Calculated properties

| compound | space group | system | theory | remark | F–Si stretching force constant for the nearest Si atom [eV/Å²] | k_stretch(F–Si) for the 2nd–4th closest Si atoms to F [eV/Å²] |
|---|---|---|---|---|---|---|
| 3C-SiC | F-43m | F on C's site, charge +2, 1 unpaired electron | r²SCAN | rough, as an atom is too loosely held to be harmonic | 3.1 | -1.1 |